Ga3AlP3N in No. 160 | HISS+SOC | computed bandgap 1.30 eV
ordered Ga0.75Al0.25Sb in No. 38, [001] axis strained by +2.4%, remaining dimensions unchanged | DFT (PBEsol) | computed bandgap 0.00 eV
NaZr2BiTe2 in No. 166 | r2SCAN meta-GGA | computed bandgap 0.00 eV
TiSb2Rh9 in No. 164, in the TiV2Rh9 lattice | GAM | computed bandgap 0.00 eV
CuAl3 in No. 221, in the TiAl3 lattice | r²SCAN+rVV10 | computed bandgap 0.00 eV
Sr3ZnO4 in No. 65 | r²SCAN0 | computed bandgap 4.55 eV
AlTe in No. 160, under 4 GPa | r²SCANh | computed bandgap 1.11 eV
YTaO4 in I41/amd, on the lattice of YVO4 | WC | computed bandgap 4.68 eV; vs experiment: unstrained YTaO4 (phase not stated): optical gap = 5.0 eV (luminescence excitation spectrum)
BVO4 in No. 82 | HSE06 hybrid DFT | computed bandgap 4.60 eV
Ti5Ga in Cmmm, +3% uniaxial strain along [001] | AM05 | computed bandgap 0.00 eV
Ir2RhPt in No. 25 | HSE06 hybrid DFT | computed bandgap 0.00 eV
CTi2 in P-3m1 | optB86b-vdW | computed bandgap 0.00 eV
SrBiS2Cl in C2/m, on the lattice of CaBiS2Cl | DFT (PBEsol) | computed bandgap 1.95 eV
LaTiPt2Zn in I-4m2, +2.25% biaxial strain in the (100) plane, other dimensions held | r2SCAN meta-GGA | computed bandgap 0.00 eV
BaTiO3 in No. 11 | HSE06 hybrid DFT | computed bandgap 5.63 eV; vs experiment: BaTiO3 (P4mm): band gap = 3.05 eV (approximate value)
CuCN in No. 160, in the AgCN lattice | HSE06+D3 | computed bandgap 4.51 eV